La2IrZn in P21/m, monoclinic by r²SCAN -> volume-normalized absorption cross section of a small nanosphere in water (400–700 nm) 18 μm²/μm³, volume-normalized absorption cross section of a small nanosphere in water (700–1350 nm) 6.2 μm²/μm³
rock-salt InP in Fm-3m by r²SCAN -> volume-normalized absorption cross section of a small nanosphere in water (400–700 nm) 5.1 μm²/μm³, volume-normalized absorption cross section of a small nanosphere in water (700–1350 nm) 12 μm²/μm³
NiGa5 in I4/mcm, tetragonal by r²SCAN -> volume-normalized absorption cross section of a small nanosphere in water (400–700 nm) 6.9 μm²/μm³, volume-normalized absorption cross section of a small nanosphere in water (700–1350 nm) 2.1 μm²/μm³
Pd2ZnIn2 in P-3m1 by r²SCAN -> volume-normalized absorption cross section of a small nanosphere in water (400–700 nm) 17 μm²/μm³, volume-normalized absorption cross section of a small nanosphere in water (700–1350 nm) 8.3 μm²/μm³
Zr8C4O in P-4m2, tetragonal by r²SCAN -> volume-normalized absorption cross section of a small nanosphere in water (400–700 nm) 18 μm²/μm³, volume-normalized absorption cross section of a small nanosphere in water (700–1350 nm) 7.0 μm²/μm³
perovskite-type YRh3B in Pm-3m by r²SCAN -> volume-normalized absorption cross section of a small nanosphere in water (400–700 nm) 11 μm²/μm³, volume-normalized absorption cross section of a small nanosphere in water (700–1350 nm) 3.3 μm²/μm³
CaRuPtGe2 in I-4m2, tetragonal by r²SCAN -> volume-normalized absorption cross section of a small nanosphere in water (400–700 nm) 16 μm²/μm³, volume-normalized absorption cross section of a small nanosphere in water (700–1350 nm) 6.6 μm²/μm³
LaNi2GeAs in P4/nmm by r²SCAN -> volume-normalized absorption cross section of a small nanosphere in water (400–700 nm) 18 μm²/μm³, volume-normalized absorption cross section of a small nanosphere in water (700–1350 nm) 9.0 μm²/μm³
La3Rh2Si3 in Cmcm, orthorhombic by r²SCAN -> volume-normalized absorption cross section of a small nanosphere in water (400–700 nm) 14 μm²/μm³, volume-normalized absorption cross section of a small nanosphere in water (700–1350 nm) 5.5 μm²/μm³
PdAsSe in P21/c, monoclinic by r²SCAN -> volume-normalized absorption cross section of a small nanosphere in water (400–700 nm) 14 μm²/μm³, volume-normalized absorption cross section of a small nanosphere in water (700–1350 nm) 7.1 μm²/μm³
YNiCu11 in C2/m, monoclinic by r²SCAN -> volume-normalized absorption cross section of a small nanosphere in water (400–700 nm) 19 μm²/μm³, volume-normalized absorption cross section of a small nanosphere in water (700–1350 nm) 3.6 μm²/μm³
CaLaY2Ru in P4/mmm, tetragonal by r²SCAN -> volume-normalized absorption cross section of a small nanosphere in water (400–700 nm) 18 μm²/μm³, volume-normalized absorption cross section of a small nanosphere in water (700–1350 nm) 6.3 μm²/μm³
Ca8Rh3Ag2 in Cmmm by r²SCAN -> volume-normalized absorption cross section of a small nanosphere in water (400–700 nm) 35 μm²/μm³, volume-normalized absorption cross section of a small nanosphere in water (700–1350 nm) 5.5 μm²/μm³
La2Pt3GaAl4 in P-4m2, tetragonal by r²SCAN -> volume-normalized absorption cross section of a small nanosphere in water (400–700 nm) 22 μm²/μm³, volume-normalized absorption cross section of a small nanosphere in water (700–1350 nm) 5.4 μm²/μm³
Ti3PtC in Cmcm, orthorhombic by r²SCAN -> volume-normalized absorption cross section of a small nanosphere in water (400–700 nm) 15 μm²/μm³, volume-normalized absorption cross section of a small nanosphere in water (700–1350 nm) 4.6 μm²/μm³
Ag2Zn2Al3 in P21/c, monoclinic by r²SCAN -> volume-normalized absorption cross section of a small nanosphere in water (400–700 nm) 7.9 μm²/μm³, volume-normalized absorption cross section of a small nanosphere in water (700–1350 nm) 2.1 μm²/μm³
MgPd2Al2 in P-3m1 by r²SCAN -> volume-normalized absorption cross section of a small nanosphere in water (400–700 nm) 29 μm²/μm³, volume-normalized absorption cross section of a small nanosphere in water (700–1350 nm) 5.1 μm²/μm³
Ti5TaC6 in C2/m by r²SCAN -> volume-normalized absorption cross section of a small nanosphere in water (400–700 nm) 9.7 μm²/μm³, volume-normalized absorption cross section of a small nanosphere in water (700–1350 nm) 6.8 μm²/μm³
Sr2PdAu3Zn4 in P-4m2 by r²SCAN -> volume-normalized absorption cross section of a small nanosphere in water (400–700 nm) 25 μm²/μm³, volume-normalized absorption cross section of a small nanosphere in water (700–1350 nm) 4.1 μm²/μm³
MnNiRuSi in F-43m, cubic by r²SCAN -> volume-normalized absorption cross section of a small nanosphere in water (400–700 nm) 12 μm²/μm³, volume-normalized absorption cross section of a small nanosphere in water (700–1350 nm) 6.7 μm²/μm³
Ag2ZnGa in P4/mmm by r²SCAN -> volume-normalized absorption cross section of a small nanosphere in water (400–700 nm) 10 μm²/μm³, volume-normalized absorption cross section of a small nanosphere in water (700–1350 nm) 2.6 μm²/μm³
Y5ZrPt6 in Immm, orthorhombic by r²SCAN -> volume-normalized absorption cross section of a small nanosphere in water (400–700 nm) 26 μm²/μm³, volume-normalized absorption cross section of a small nanosphere in water (700–1350 nm) 8.3 μm²/μm³
Ba4BiTe3 in Pm-3m, cubic by r2SCAN+rVV10 -> volume-normalized absorption cross section of a small nanosphere in water (400–700 nm) 5.6 μm²/μm³, volume-normalized absorption cross section of a small nanosphere in water (700–1350 nm) 2.4 μm²/μm³
CaLaAgSi3 in Fmmm by r²SCAN -> volume-normalized absorption cross section of a small nanosphere in water (400–700 nm) 12 μm²/μm³, volume-normalized absorption cross section of a small nanosphere in water (700–1350 nm) 6.2 μm²/μm³
Sc11Ir4Al9 in Cmmm, orthorhombic by r²SCAN -> volume-normalized absorption cross section of a small nanosphere in water (400–700 nm) 16 μm²/μm³, volume-normalized absorption cross section of a small nanosphere in water (700–1350 nm) 5.4 μm²/μm³
Rh2Se3 in P-31c, trigonal by r²SCAN -> volume-normalized absorption cross section of a small nanosphere in water (400–700 nm) 15 μm²/μm³, volume-normalized absorption cross section of a small nanosphere in water (700–1350 nm) 5.1 μm²/μm³
Zr2IrGe2 in C2/m, monoclinic by r²SCAN -> volume-normalized absorption cross section of a small nanosphere in water (400–700 nm) 12 μm²/μm³, volume-normalized absorption cross section of a small nanosphere in water (700–1350 nm) 4.7 μm²/μm³
LaRuIn in C2/m by r²SCAN -> volume-normalized absorption cross section of a small nanosphere in water (400–700 nm) 15 μm²/μm³, volume-normalized absorption cross section of a small nanosphere in water (700–1350 nm) 7.4 μm²/μm³
BaCu5Ga7 in Imm2 by r²SCAN -> volume-normalized absorption cross section of a small nanosphere in water (400–700 nm) 11 μm²/μm³, volume-normalized absorption cross section of a small nanosphere in water (700–1350 nm) 3.0 μm²/μm³
Ta3AuC2 in P63/mmc, hexagonal by r²SCAN -> volume-normalized absorption cross section of a small nanosphere in water (400–700 nm) 15 μm²/μm³, volume-normalized absorption cross section of a small nanosphere in water (700–1350 nm) 4.7 μm²/μm³
Na3AgIn2 in Fd-3m, cubic by r²SCAN -> volume-normalized absorption cross section of a small nanosphere in water (400–700 nm) 23 μm²/μm³, volume-normalized absorption cross section of a small nanosphere in water (700–1350 nm) 4.9 μm²/μm³
Zr3RhPt2In2Al in Amm2 by r²SCAN -> volume-normalized absorption cross section of a small nanosphere in water (400–700 nm) 11 μm²/μm³, volume-normalized absorption cross section of a small nanosphere in water (700–1350 nm) 4.3 μm²/μm³